Calculated properties

When the reaction O-H* + Zr(NMe2)4 → O-Zr(NMe2)3* + HNMe2 (first ligand exchange) on Si(100)-2×1 surface with one OH and one H per dimer and all OH groups aligned on one side of the row (1.18 nm² supercell) is calculated with r2SCAN+rVV10 (remark: this method missed its lab check on barriers; no saddle was found; other bonds change too; the barrier from the intact adsorbed state is unknown), the overall barrier E_b (biggest climb from any state to a downstream state, up to and including desorption) is 1.27 eV.

We ran r2SCAN with semicore states on a Ga atom (bonded to 4 O at 1.81 to 1.85 Å) in amorphous indium gallium zinc oxide with an atomic ratio of In:Ga:Zn = 2:3:1 (no defects, quench #7) (remark: such values missed their lab check; a learned potential made the glass) and found that its ⁷¹Ga quadrupole coupling C_Q (eQV_zz/h) is 18.7 MHz.

We ran PBE0-D3(BJ)//ωB97X-D3(BJ) on the gas-phase dissociative ionization e⁻ + Bi(NMe2)3 → Bi(NMe2)2 + NMe2⁺ (rearranged) + 2 e⁻ (remark: not checked against measurements) and found that its thermochemical threshold E_th(0 K) is 7.73 eV.

When CH₃OH* → CH₃* + OH* on the Mo(110) surface with 2.3 (Cp) nm⁻² preadsorbed (surface cell area 1.75 nm²) is calculated with optB88-vdW//rev-vdW-DF2 (remark: not checked against measurements), the reaction energy relative to isolated adsorbed species, without coadsorbate interactions is -1.87 eV.

When Hf migration by the vacancy mechanism in IrO2 [P42/mnm] (on Ir's site, paired with a vacancy of Ir, rich limits set by the pure elements or spontaneous vacancies, ignoring other compounds) is calculated with PBEsol on r2SCAN geometries (remark: the same calculation in r2SCAN missed its lab check; a structure wasn't relaxed in its final electronic state; diffusion in real samples may be far faster), the activation energy for diffusion including vacancy formation in the iridium-rich limit is 7.64 eV and the activation energy for diffusion including vacancy formation in the oxygen-rich limit is 4.98 eV.

When cobalt incorporated on the hafnium sublattice (Co_Hf) in HfZrO₄ (hafnium zirconate) [#7] (polar orthorhombic phase, Hf and Zr in alternate (001) planes, charge +1, spin 1, about C1 symmetry, nucleus: O with 1 Co at 1.85 Å and 2 Zr at 2.09 to 2.21 Å, 1.85 Å from the atom with the most spin) is calculated with hybrid DFT (HSE06) (remark: a lower, rearranged state exists; the ground state is unsure), the smallest-magnitude principal value of the ¹⁷O hyperfine tensor is -3.72 MHz, the ¹⁷O principal hyperfine coupling constant (middle by magnitude) is 9.27 MHz, the largest-magnitude principal value of the ¹⁷O hyperfine tensor is -17.3 MHz and the core-polarisation term of the isotropic ¹⁷O HFCC is -0.33 MHz.

We ran HSE06 on r2SCAN geometries on a Ga atom (neighbours O at 1.81, 1.84, 1.88 and 1.98 Å; nearest metal Zn at 2.82 Å; 2.61 Å from the defect) at interstitial H (charge +1; as a hydroxyl; nearest metals Ga at 2.5 Å, Ga at 2.6 Å, Ga at 2.6 Å, Ga at 3.1 Å and Ga at 3.2 Å) in amorphous indium gallium zinc oxide with an atomic ratio of In:Ga:Zn = 1:4:1 (remark: such values missed their lab check; a learned potential made the glass; the sign means little, as η is near 1) and found that its ⁷¹Ga quadrupole coupling C_Q (eQV_zz/h) is -26.3 MHz and its EFG tensor asymmetry is 0.94.

We ran DFT (r2SCAN) on an O vacancy defect near the interface of an amorphous SiO₂ film with a β-Ga₂O₃(2̄01) substrate (1.0 Å into the β-Ga2O3 from interface 1, at a site bonded to 3 Ga + 1 Si) (remark: one site in one model; a metastable level in HSE06; the same calculation in HSE06 missed its lab check) and found that its (+1/0) charge transition level above the VBM of β-Ga₂O₃ is 2.55 eV.